Relaxed structures from a DFT study of these cases:
- an N vacancy with added 2 H near the interface of Al2O3 on Al0.25Ga0.75N(0001)
- an N vacancy near the interface of Al2O3 on Al0.25Ga0.75N(0001)

They can include metastable forms and reference structures, such as a clean host or a free molecule. Learned potentials proposed many of the starting structures, and made any amorphous part.

A periodic cell (Al71Ga56H6N74O79, charge +1), relaxed in r2SCAN:
286
Lattice="11.4785 0 0 -0.4415 11.47 0 -0.3357 -0.4538 23.5157" pbc="T T T"
N 3.488 0.888 0.021
N 5.574 3.178 0.042
N 2.526 4.002 0.125
N 10.944 4.798 0.114
N 7.839 5.496 0.069
N 0.799 10.093 0.064
N 0.352 1.685 0.198
N 8.717 2.399 0.152
N 4.708 6.292 0.205
N 6.916 8.595 0.19
N 6.531 0.165 0.321
N 1.732 7.085 0.278
N 10.037 7.846 0.33
N 3.944 9.331 0.26
N 9.11 10.923 0.334
Al 5.171 1.46 0.727
Ga 2.177 2.181 0.721
Ga 10.468 3.009 0.742
Ga 7.344 3.721 0.684
Ga 4.32 4.466 0.763
Ga 1.214 5.259 0.798
Ga 9.565 6.002 0.807
Ga 6.536 6.764 0.78
Al 3.483 7.575 0.845
Ga 0.351 8.355 0.85
Ga 2.561 10.625 0.76
Ga 10.952 11.34 0.802
Al 8.279 0.721 0.881
Ga 8.662 9.094 0.9
Al 5.661 9.838 0.862
N 5.166 1.394 2.678
N 2.147 2.173 2.703
N 10.505 2.975 2.699
N 7.391 3.729 2.689
N 4.313 4.494 2.726
N 6.518 6.801 2.739
N 3.394 7.563 2.736
N 2.548 10.672 2.728
N 10.944 11.372 2.748
N 8.234 0.685 2.763
N 1.231 5.312 2.753
N 9.605 6.017 2.764
N 0.389 8.311 2.794
N 8.72 9.093 2.82
N 5.656 9.894 2.752
Al 6.498 0.185 3.338
Al 3.438 0.935 3.331
Ga 0.352 1.701 3.334
Ga 8.727 2.479 3.347
Ga 5.633 3.196 3.314
Ga 2.542 3.988 3.323
Ga 4.749 6.286 3.347
Ga 3.866 9.366 3.345
Ga 10.943 4.751 3.369
Ga 7.826 5.503 3.354
Al 1.677 7.051 3.37
Ga 10.065 7.809 3.377
Ga 6.948 8.58 3.403
Ga 0.804 10.118 3.39
Ga 9.159 10.893 3.386
N 6.52 0.179 5.247
N 3.399 0.904 5.265
N 0.294 1.725 5.295
N 8.775 2.48 5.312
N 5.641 3.212 5.283
N 2.541 3.998 5.28
N 10.923 4.711 5.335
N 7.809 5.543 5.313
N 4.795 6.315 5.311
N 1.663 7.047 5.272
N 10.036 7.841 5.334
N 3.841 9.39 5.308
N 0.828 10.132 5.346
N 9.174 10.84 5.345
N 6.989 8.563 5.359
Ga 11.39 -0.078 5.948
Ga 8.29 0.682 5.916
Ga 5.181 1.431 5.888
Ga 2.071 2.221 5.881
Al 10.494 2.966 5.932
Ga 7.41 3.735 5.914
Ga 4.319 4.508 5.879
Ga 1.214 5.268 5.933
Ga 9.603 6.029 5.912
Al 6.531 6.807 5.904
Ga 3.43 7.579 5.907
Ga 0.345 8.334 5.933
Al 8.736 9.086 5.924
Ga 5.638 9.866 5.914
Al 2.552 10.63 5.912
N 10.487 2.915 7.847
N 4.274 4.487 7.829
N 6.54 6.804 7.796
N 8.763 9.096 7.824
N 2.582 10.624 7.849
N -0.041 -0.046 7.917
N 8.297 0.704 7.88
N 5.155 1.432 7.878
N 2.016 2.278 7.858
N 7.427 3.693 7.877
N 1.244 5.247 7.915
N 9.617 6.017 7.861
N 3.441 7.622 7.865
N 0.357 8.335 7.892
N 5.598 9.872 7.87
Ga 3.345 0.984 8.332
Ga 5.624 3.225 8.45
Al 2.563 4.001 8.446
Ga 4.769 6.291 8.402
Ga 6.978 8.609 8.439
Ga 6.528 0.177 8.506
Al 0.308 1.702 8.515
Al 8.746 2.449 8.454
Ga 10.904 4.727 8.494
Ga 7.842 5.518 8.463
Ga 1.684 7.066 8.495
Ga 10.066 7.795 8.501
Al 3.879 9.367 8.472
Ga 0.82 10.106 8.548
Ga 9.211 10.878 8.489
H 2.902 1.304 10.061
N 8.779 2.463 10.338
N 4.8 6.223 10.324
N 5.585 3.186 10.398
N 2.646 4.021 10.367
N 7.819 5.511 10.418
N 6.972 8.667 10.377
N 3.913 9.33 10.367
N 9.281 10.855 10.435
N 6.588 0.153 10.468
N 0.267 1.69 10.479
N 10.879 4.7 10.472
N 1.708 7.043 10.474
N 10.087 7.753 10.453
N 0.932 10.069 10.524
Ga 7.407 3.697 10.919
Ga 1.219 5.238 10.886
Ga 1.966 2.362 11.04
Al 10.437 2.948 11.046
Al 4.392 4.521 10.993
Ga 6.522 6.842 10.964
Ga 3.531 7.515 10.967
Ga 8.774 9.093 11.004
Al 5.646 9.871 11.005
H 4.117 0.301 11.137
Ga 8.381 0.662 11.06
Ga -0.021 -0.19 11.205
Ga 5.333 1.432 11.175
Ga 9.544 6.005 11.179
Ga 0.35 8.252 11.157
Al 2.635 10.355 11.259
H 8.422 0.695 12.594
O 4.75 4.755 12.744
O 1.181 5.001 12.712
O 6.602 7.331 12.726
O 5.325 9.896 12.738
O 7.326 3.329 12.75
O 3.877 7.457 12.779
O 9.074 8.945 12.826
O 4.735 2.037 12.88
O 1.874 2.431 12.95
O 10.401 2.984 12.867
O 9.008 6.094 13.007
O 0.247 7.87 13.049
O -0.24 10.712 12.997
O 2.566 10.678 12.994
Al 8.161 7.632 13.565
Al 5.69 3.403 13.655
Al 0.484 3.604 13.684
Al 5.329 8.268 13.712
Al 8.759 2.834 13.753
Al 3.992 6.011 13.813
Al 0.848 6.374 13.796
Al 4.176 10.711 13.877
Al 3.298 2.19 14.004
Al 10.569 9.171 13.972
Al 1.127 11.134 14.222
O 8.678 1.268 14.629
O -0.353 5.308 14.575
O 2.413 6.165 14.659
O 5.545 0.398 14.83
O 4.132 3.572 14.845
Al 9.341 5.687 14.803
O 6.971 8.548 14.757
O 5.113 6.751 14.921
O 4.266 9.28 14.891
O 3.091 0.701 14.991
O 9.626 7.587 14.982
O 0.431 0.792 15.065
O 6.678 2.913 15.101
O 9.026 3.936 15.053
O 0.73 9.627 15.138
O 9.466 10.184 15.123
Al 10.158 0.436 15.273
O 0.889 3.339 15.395
Al 7.044 1.083 15.457
O 7.532 5.843 15.514
Al 7.995 9.539 15.859
Al 6.517 7.22 16.023
Al 7.5 4.136 16.192
Al -0.103 4.738 16.337
Al 4.511 0.762 16.373
Al 2.362 6.36 16.429
O 7.263 11.007 16.426
Al 0.557 1.923 16.559
Al 4.348 3.879 16.597
Al 4.037 9.027 16.586
O 2.52 8.105 16.742
O 10.306 1.286 16.784
O 9.756 5.68 16.803
O 0.731 6.17 16.837
Al 0.986 9.101 16.79
Al 9.658 7.463 16.915
O 7.992 8.151 16.977
O 6.149 1.343 17.053
O 3.813 2.278 17.129
O 5.931 4.436 17.233
O 5.317 7.935 17.231
O 3.26 5.121 17.3
O 10.799 8.781 17.309
O 3.95 10.667 17.304
O -0.193 3.41 17.547
O 8.49 3.705 17.671
Al 7.159 0.293 17.953
O 1.516 1.316 17.988
Al 9.609 2.386 17.959
O 1.565 9.805 18.37
Al 9.078 5.248 18.564
O 8.485 1.113 18.662
Al 3.269 2.237 18.816
O 9.721 7.101 18.856
Al 5.067 7.578 18.956
Al 10.273 9.217 18.982
Al 1.52 -0.084 19.105
Al 5.887 4.547 19.062
O 5.895 10.706 19.101
O 2.104 3.59 19.213
O 8.674 10.021 19.206
Al 4.081 10.572 19.23
O -0.635 10.926 19.186
Al 0.279 3.363 19.341
Al 2.919 5.222 19.253
O 4.643 5.917 19.314
O 1.676 6.561 19.349
O 3.74 8.73 19.26
O 3.397 0.529 19.474
O 10.56 2.063 19.482
O 4.786 3.188 19.527
O 10.644 4.839 19.495
Al 1.941 8.364 19.53
Al 9.845 0.395 19.572
O 7.525 5.125 19.577
Al -0.188 6.573 19.699
Al 7.103 9.603 19.731
O 6.497 8.008 19.811
O 0.11 8.426 19.955
O 1.578 -0.345 21.023
O 6.702 1.983 21.219
O 0.54 3.523 21.223
O 3.031 5.041 21.178
O 3.976 10.528 21.197
O 9.288 0.526 21.296
O 2.042 8.583 21.348
O 3.398 2.205 21.432
Al 5.218 2.847 21.418
O 5.785 4.673 21.42
O 8.924 3.763 21.471
Al 7.583 5.045 21.514
O 10.808 6.285 21.46
O 7.226 9.676 21.502
Al 3.176 0.378 21.554
O 8.012 6.841 21.609
O 4.815 7.558 21.598
O 10.013 9.197 21.622
Al 0.467 9.517 21.63
Al 10.583 4.461 21.712
Al 8.321 2.034 21.769
Al 2.231 3.555 21.758
Al 6.618 7.991 21.759
Al 4.46 5.811 21.85
Al 3.663 8.92 21.91
Al 9.621 7.458 22.018
Al 8.739 10.395 22.031
H 0.012 1.208 22.692
H 6.224 -0.306 22.81
H 1.363 6.655 22.772

A periodic cell (Al71Ga56H6N74O79, charge +1), relaxed in r2SCAN:
286
Lattice="11.4785 0 0 -0.4415 11.47 0 -0.3357 -0.4538 23.5157" pbc="T T T"
N 3.5 0.882 0.016
N 5.585 3.175 0.039
N 8.732 2.396 0.146
N 2.536 3.997 0.122
N 10.955 4.793 0.114
N 7.849 5.494 0.065
N 0.809 10.085 0.062
N 0.365 1.678 0.195
N 4.717 6.288 0.204
N 6.927 8.588 0.183
N 6.545 0.16 0.314
N 1.742 7.077 0.279
N 10.047 7.841 0.331
N 3.954 9.324 0.255
N 9.123 10.916 0.33
Al 5.184 1.455 0.72
Ga 2.19 2.176 0.718
Ga 10.484 3.003 0.742
Ga 7.359 3.717 0.677
Ga 4.329 4.462 0.761
Ga 1.226 5.251 0.801
Ga 9.577 5.996 0.807
Ga 6.546 6.76 0.777
Al 3.492 7.569 0.845
Ga 2.573 10.619 0.756
Ga 10.965 11.335 0.8
Al 8.294 0.717 0.872
Ga 0.362 8.347 0.851
Ga 8.672 9.088 0.898
Al 5.673 9.831 0.852
N 5.185 1.391 2.671
N 2.164 2.166 2.699
N 10.529 2.967 2.7
N 7.414 3.727 2.678
N 4.322 4.492 2.722
N 6.53 6.796 2.736
N 3.406 7.557 2.735
N 5.67 9.886 2.74
N 2.563 10.665 2.723
N 10.961 11.367 2.748
N 8.257 0.681 2.751
N 1.249 5.302 2.758
N 9.623 6.011 2.763
N 0.405 8.303 2.796
N 8.733 9.087 2.817
Al 6.522 0.175 3.317
Al 3.456 0.929 3.323
Ga 0.376 1.694 3.342
Ga 8.748 2.473 3.339
Ga 5.653 3.201 3.294
Ga 2.557 3.974 3.332
Ga 7.843 5.502 3.347
Ga 4.761 6.282 3.347
Ga 3.881 9.36 3.338
Ga 10.961 4.743 3.372
Al 1.692 7.041 3.374
Ga 10.079 7.804 3.375
Ga 6.961 8.576 3.399
Ga 0.819 10.111 3.389
Ga 9.176 10.888 3.382
N 6.556 0.163 5.216
N 3.431 0.895 5.254
N 0.331 1.717 5.311
N 8.804 2.474 5.304
N 5.669 3.234 5.253
N 2.558 3.972 5.296
N 10.946 4.702 5.339
N 7.829 5.55 5.305
N 4.806 6.314 5.313
N 1.681 7.03 5.28
N 10.051 7.837 5.332
N 3.856 9.384 5.299
N 0.845 10.123 5.345
N 9.194 10.833 5.341
N 7.002 8.56 5.357
Ga 5.233 1.44 5.821
Ga 8.312 0.677 5.906
Ga 2.112 2.19 5.917
Al 10.523 2.956 5.937
Ga 7.442 3.739 5.893
Ga 4.333 4.506 5.878
Ga 1.238 5.249 5.948
Ga 9.624 6.024 5.907
Al 6.544 6.804 5.901
Ga 3.444 7.58 5.914
Ga 0.361 8.322 5.929
Al 8.749 9.082 5.921
Ga 5.649 9.864 5.904
Al 2.57 10.625 5.903
Ga -0.072 -0.087 5.953
N 5.265 1.47 7.756
N 4.28 4.49 7.831
N 6.545 6.805 7.795
N 8.765 9.093 7.823
N 2.592 10.621 7.832
N -0.037 -0.058 7.921
N 8.321 0.702 7.873
N 2.094 2.203 7.937
N 10.527 2.899 7.852
N 7.476 3.71 7.851
N 1.276 5.209 7.938
N 9.641 6.011 7.854
N 3.447 7.632 7.88
N 0.368 8.314 7.886
N 5.594 9.878 7.866
Ga 3.513 0.951 8.31
Al 8.773 2.449 8.446
Ga 5.671 3.257 8.394
Ga 4.771 6.297 8.406
Ga 6.974 8.614 8.434
Ga 6.546 0.189 8.468
Al 0.343 1.678 8.545
Al 2.592 3.947 8.491
Ga 10.921 4.715 8.497
Ga 7.864 5.53 8.454
Ga 1.694 7.044 8.499
Ga 10.07 7.79 8.494
Al 3.869 9.386 8.48
Ga 0.82 10.093 8.529
Ga 9.215 10.874 8.491
H 4.012 1.041 9.953
N 8.769 2.467 10.333
N 5.638 3.308 10.338
N 4.764 6.267 10.332
N 2.655 3.9 10.419
N 7.824 5.546 10.407
N 10.049 7.745 10.444
N 6.928 8.694 10.371
N 3.829 9.453 10.396
N 9.219 10.865 10.441
N 6.502 0.194 10.45
N 0.241 1.678 10.493
N 10.879 4.692 10.472
N 1.702 7.012 10.479
N 0.815 10.008 10.501
Ga 7.432 3.739 10.908
Ga 1.236 5.184 10.891
Ga 5.286 1.568 10.988
Al 4.384 4.545 10.989
Ga 6.507 6.859 10.956
Ga 3.501 7.576 10.976
Ga 8.741 9.095 11.003
Al 5.603 9.909 11.001
Ga 8.321 0.681 11.062
Al 10.427 2.943 11.053
Ga 0.309 8.205 11.141
Ga -0.077 -0.195 11.202
H 2.623 0.77 11.242
Ga 1.928 2.255 11.206
Ga 9.545 6.002 11.177
Al 2.444 10.4 11.267
H 8.332 0.685 12.595
O 4.66 2.008 12.749
O 7.308 3.327 12.727
O 4.734 4.749 12.747
O 1.153 5.01 12.715
O 6.618 7.327 12.721
O 5.365 9.898 12.739
O 3.892 7.485 12.775
O 9.082 8.948 12.821
O 10.373 2.996 12.873
O 9.017 6.088 13.009
O 0.241 7.873 13.044
O -0.22 10.726 12.998
O 2.606 10.652 12.996
O 1.797 2.482 13.078
Al 5.671 3.361 13.617
Al 8.177 7.63 13.561
Al 0.444 3.635 13.727
Al 5.358 8.272 13.708
Al 8.73 2.838 13.758
Al 3.999 6.035 13.796
Al 0.844 6.381 13.795
Al 4.204 10.697 13.861
Al 3.281 2.159 13.989
Al 10.578 9.178 13.968
Al 1.133 11.137 14.245
O 8.685 1.261 14.621
O -0.353 5.316 14.587
O 2.42 6.164 14.647
O 5.532 0.431 14.796
O 4.162 3.489 14.83
Al 9.34 5.686 14.808
O 6.987 8.541 14.753
O 5.122 6.752 14.911
O 4.304 9.284 14.895
O 3.08 0.682 14.989
O 9.627 7.585 14.984
O 0.434 0.782 15.1
O 6.701 2.902 15.061
O 9.027 3.937 15.057
O 0.735 9.617 15.134
O 9.472 10.185 15.122
Al 10.159 0.439 15.282
Al 7.046 1.076 15.44
O 0.844 3.355 15.441
O 7.536 5.84 15.523
Al 8.004 9.536 15.855
Al 6.523 7.219 16.02
Al 7.498 4.128 16.183
Al 4.507 0.76 16.361
Al -0.109 4.74 16.361
Al 2.368 6.354 16.419
O 7.253 11.002 16.411
Al 0.541 1.927 16.581
Al 4.345 3.853 16.582
Al 4.047 9.024 16.583
O 2.529 8.101 16.73
O 10.291 1.29 16.795
O 9.758 5.68 16.815
O 0.736 6.176 16.837
Al 0.991 9.091 16.789
Al 9.661 7.464 16.917
O 6.149 1.343 17.032
O 7.996 8.153 16.979
O 3.803 2.263 17.13
O 5.926 4.41 17.215
O 5.323 7.928 17.228
O 3.261 5.104 17.277
O 10.803 8.78 17.309
O 3.955 10.665 17.295
O -0.213 3.413 17.579
O 8.481 3.705 17.672
Al 7.153 0.291 17.94
O 1.505 1.322 18.01
Al 9.598 2.388 17.974
O 1.571 9.8 18.366
Al 9.076 5.247 18.568
O 8.475 1.107 18.663
Al 3.263 2.23 18.819
O 9.726 7.105 18.863
Al 5.888 4.537 19.045
Al 5.073 7.571 18.952
Al 10.274 9.208 18.985
Al 1.52 -0.091 19.11
O 5.896 10.703 19.091
O 2.103 3.589 19.215
Al 2.922 5.215 19.249
O 8.675 10.017 19.2
Al 4.082 10.567 19.223
O -0.635 10.919 19.189
O 4.645 5.907 19.295
O 1.682 6.555 19.345
O 3.746 8.725 19.251
Al 0.274 3.354 19.355
O 3.399 0.521 19.473
O 10.546 2.057 19.497
O 4.788 3.182 19.522
O 10.638 4.839 19.513
Al 1.948 8.359 19.527
Al 9.84 0.385 19.568
O 7.52 5.123 19.572
Al -0.183 6.571 19.704
Al 7.105 9.602 19.726
O 6.502 8.005 19.806
O 0.12 8.423 19.954
O 1.585 -0.353 21.024
O 6.711 1.983 21.216
O 0.544 3.517 21.227
O 3.038 5.038 21.175
O 3.983 10.521 21.191
O 9.288 0.517 21.293
O 2.051 8.576 21.345
O 3.403 2.2 21.427
Al 5.225 2.845 21.413
O 5.788 4.669 21.421
O 8.928 3.763 21.47
Al 7.585 5.041 21.511
O 10.824 6.287 21.467
O 7.231 9.671 21.497
Al 3.183 0.371 21.55
O 8.021 6.836 21.603
O 4.822 7.55 21.59
O 10.019 9.19 21.617
Al 0.475 9.509 21.629
Al 10.588 4.462 21.711
Al 8.332 2.031 21.763
Al 2.238 3.551 21.755
Al 6.626 7.984 21.752
Al 4.466 5.805 21.853
Al 3.671 8.913 21.906
Al 9.629 7.453 22.019
Al 8.745 10.386 22.027
H 0.025 1.202 22.689
H 6.238 -0.311 22.803
H 1.371 6.646 22.774

A periodic cell (Al71Ga56H6N74O79, charge +3), relaxed in r2SCAN:
286
Lattice="11.4785 0 0 -0.4415 11.47 0 -0.3357 -0.4538 23.5157" pbc="T T T"
N 3.489 0.88 0.022
N 5.573 3.169 0.034
N 2.53 3.991 0.129
N 10.943 4.788 0.124
N 7.836 5.487 0.062
N 0.798 10.084 0.064
N 0.356 1.677 0.201
N 8.718 2.394 0.153
N 4.709 6.28 0.208
N 6.917 8.585 0.187
N 6.536 0.157 0.318
N 1.733 7.072 0.278
N 10.035 7.839 0.334
N 3.945 9.32 0.26
N 9.113 10.913 0.343
Al 5.176 1.45 0.723
Ga 2.179 2.172 0.723
Ga 10.471 2.998 0.745
Ga 7.347 3.712 0.681
Ga 4.323 4.455 0.765
Ga 1.217 5.247 0.8
Ga 9.563 5.993 0.807
Ga 6.538 6.755 0.775
Al 3.484 7.563 0.843
Ga 0.353 8.342 0.844
Ga 2.563 10.614 0.757
Ga 10.956 11.333 0.804
Al 8.283 0.715 0.878
Ga 8.662 9.085 0.9
Al 5.666 9.829 0.856
N 5.175 1.383 2.675
N 2.158 2.158 2.706
N 10.518 2.96 2.703
N 7.402 3.716 2.685
N 4.321 4.477 2.727
N 6.529 6.786 2.732
N 3.403 7.546 2.733
N 5.667 9.882 2.747
N 2.557 10.658 2.726
N 8.246 0.677 2.759
N 1.242 5.291 2.756
N 9.614 6.002 2.762
N 0.398 8.295 2.789
N 8.729 9.082 2.816
N 10.954 11.362 2.751
Al 6.512 0.174 3.32
Al 3.449 0.921 3.322
Ga 0.366 1.69 3.333
Ga 8.739 2.467 3.34
Ga 5.646 3.185 3.303
Ga 2.553 3.969 3.324
Ga 7.837 5.491 3.344
Ga 4.762 6.27 3.332
Ga 3.878 9.35 3.325
Ga 10.953 4.736 3.363
Al 1.686 7.031 3.355
Ga 10.072 7.795 3.361
Ga 6.96 8.564 3.386
Ga 0.81 10.102 3.376
Ga 9.166 10.882 3.373
N 6.543 0.169 5.229
N 3.421 0.88 5.268
N 0.323 1.714 5.307
N 8.797 2.465 5.313
N 5.663 3.204 5.276
N 2.559 3.968 5.294
N 10.94 4.693 5.336
N 7.827 5.53 5.308
N 4.817 6.293 5.298
N 1.678 7.018 5.259
N 10.046 7.823 5.32
N 7.011 8.544 5.344
N 3.863 9.366 5.293
N 0.837 10.111 5.337
N 9.185 10.828 5.337
Ga -0.081 -0.092 5.92
Ga 8.307 0.67 5.901
Ga 5.21 1.421 5.851
Ga 2.102 2.19 5.888
Al 10.515 2.95 5.927
Ga 7.435 3.725 5.896
Ga 4.338 4.494 5.863
Ga 1.231 5.244 5.922
Ga 9.619 6.014 5.894
Al 6.55 6.793 5.886
Ga 3.448 7.549 5.866
Ga 0.355 8.303 5.893
Al 8.754 9.072 5.904
Ga 5.668 9.852 5.864
Al 2.566 10.597 5.873
N 5.199 1.433 7.845
N 4.296 4.474 7.824
N 6.561 6.798 7.787
N 3.462 7.581 7.827
N 8.789 9.088 7.815
N 5.643 9.868 7.82
N 2.597 10.562 7.822
N -0.038 -0.053 7.897
N 8.312 0.695 7.883
N 2.084 2.213 7.927
N 10.521 2.893 7.856
N 7.461 3.689 7.868
N 1.273 5.211 7.921
N 9.64 6.001 7.85
N 0.367 8.29 7.854
Ga 3.427 0.906 8.276
Al 8.768 2.439 8.441
Ga 5.657 3.233 8.405
Al 2.599 3.969 8.44
Ga 7.867 5.517 8.441
Ga 4.794 6.276 8.382
Ga 7.005 8.605 8.412
Al 3.942 9.313 8.359
Ga 0.786 10.066 8.447
Ga 6.539 0.169 8.458
Al 0.345 1.679 8.502
Ga 10.925 4.713 8.476
Ga 1.707 7.044 8.455
Ga 10.081 7.775 8.48
Ga 9.22 10.87 8.471
H 3.368 0.729 10.17
N 3.985 9.336 10.25
N 8.783 2.457 10.341
N 4.812 6.254 10.315
N 5.629 3.28 10.363
N 2.681 4.004 10.378
N 7.845 5.545 10.406
N 1.731 7.056 10.448
N 10.103 7.756 10.441
N 6.991 8.698 10.358
N 0.876 10.042 10.436
N 9.276 10.876 10.438
N 6.49 0.184 10.453
N 0.318 1.679 10.488
N 10.894 4.695 10.463
Al 2.634 10.436 10.732
Ga 7.451 3.75 10.908
Ga 1.22 5.272 10.87
Ga 6.539 6.872 10.941
Ga 3.545 7.558 10.93
Al 10.433 2.953 11.043
Al 4.417 4.569 10.994
Ga 8.791 9.096 10.988
Al 5.661 9.88 11.002
Ga 8.366 0.664 11.061
Ga 5.468 1.59 11.146
Ga 1.857 2.517 11.146
Ga 0.362 8.248 11.138
Ga -0.011 -0.198 11.187
Ga 9.564 6.022 11.177
O 3.029 10.906 12.391
H 8.314 0.651 12.594
H 2.802 0.038 12.742
O 7.277 3.297 12.728
O 1.147 5.019 12.694
O 6.6 7.355 12.708
O 3.892 7.537 12.74
O 4.689 2 12.796
O 4.722 4.764 12.765
O 9.088 8.955 12.815
O 5.424 9.954 12.751
O 10.369 3.002 12.861
O 1.808 2.488 12.993
O 9.002 6.107 13.004
O 0.247 7.881 13.039
O -0.131 10.726 12.985
Al 8.151 7.648 13.547
Al 8.729 2.863 13.744
Al 5.646 3.395 13.66
Al 0.408 3.676 13.731
Al 5.349 8.329 13.694
Al 3.997 6.095 13.769
Al 0.843 6.389 13.793
Al 4.232 10.806 13.848
Al 3.25 2.148 13.972
Al 10.54 9.111 13.995
Al 0.842 11.173 14.43
O 2.93 0.464 14.526
O 8.627 1.301 14.617
O -0.369 5.313 14.561
O 2.426 6.175 14.616
O 6.968 8.579 14.746
O 4.107 3.452 14.836
Al 9.323 5.708 14.81
O 4.237 9.361 14.841
O 5.457 0.51 14.935
O 5.099 6.818 14.898
O 8.993 3.96 15.043
O 9.623 7.614 14.974
O 6.65 2.942 15.102
O 9.451 10.213 15.105
O 0.268 0.863 15.171
O 0.656 9.592 15.172
Al 10.009 0.465 15.395
O 0.844 3.363 15.429
Al 7.044 1.151 15.492
O 7.514 5.872 15.511
Al 7.994 9.548 15.855
Al 6.505 7.249 16.016
Al 7.477 4.171 16.198
Al -0.114 4.788 16.361
Al 2.38 6.368 16.392
O 7.307 11.054 16.424
Al 4.037 9.047 16.545
Al 4.701 0.771 16.592
Al 0.457 1.988 16.642
Al 4.321 3.847 16.583
O 0.722 6.265 16.749
O 2.54 8.112 16.696
O 9.749 5.705 16.791
Al 0.963 9.022 16.818
O 10.193 1.348 16.872
Al 9.637 7.481 16.94
O 7.974 8.166 16.968
O 6.269 1.393 17.146
O 3.808 2.214 17.115
O 5.897 4.427 17.214
O 5.308 7.963 17.213
O 3.222 5.088 17.251
O 10.761 8.801 17.326
O 3.987 10.659 17.326
O -0.214 3.466 17.584
O 8.463 3.755 17.68
Al 7.254 0.276 18.015
O 1.485 1.311 17.976
Al 9.553 2.448 18.065
O 1.557 9.78 18.355
Al 9.05 5.287 18.589
O 8.478 1.168 18.788
Al 3.26 2.234 18.842
O 9.695 7.111 18.862
Al 5.059 7.581 18.942
Al 10.259 9.238 19.005
Al 1.527 -0.096 19.095
Al 5.867 4.549 19.058
O 5.91 10.696 19.104
O 2.097 3.593 19.193
O 8.655 10.053 19.169
O -0.634 10.936 19.202
Al 2.907 5.223 19.255
O 4.62 5.917 19.266
O 1.655 6.556 19.321
O 3.734 8.726 19.268
Al 4.098 10.553 19.28
O 3.399 0.512 19.444
Al 0.277 3.405 19.374
O 10.581 2.093 19.522
O 4.773 3.179 19.501
O 10.618 4.863 19.502
Al 1.937 8.357 19.541
Al 9.875 0.425 19.617
O 7.498 5.138 19.578
Al -0.207 6.586 19.721
Al 7.112 9.583 19.738
O 6.492 7.996 19.8
O 0.105 8.426 19.953
O 1.589 -0.358 21.016
O 6.7 1.978 21.218
O 0.547 3.566 21.229
O 3.03 5.042 21.167
O 3.974 10.523 21.202
O 9.309 0.525 21.327
O 3.386 2.198 21.407
Al 5.218 2.838 21.427
O 5.769 4.665 21.403
O 2.038 8.569 21.352
O 8.919 3.763 21.466
Al 7.572 5.039 21.518
O 10.805 6.292 21.474
O 7.235 9.661 21.5
Al 3.168 0.371 21.573
O 8.009 6.834 21.606
O 4.813 7.546 21.592
O 10.005 9.195 21.606
Al 0.467 9.512 21.636
Al 10.573 4.469 21.736
Al 8.319 2.031 21.773
Al 2.233 3.559 21.77
Al 6.615 7.978 21.762
Al 4.455 5.803 21.861
Al 3.661 8.905 21.914
Al 9.611 7.459 22.026
Al 8.739 10.39 22.045
H 0.012 1.198 22.694
H 6.23 -0.312 22.807
H 1.364 6.64 22.772
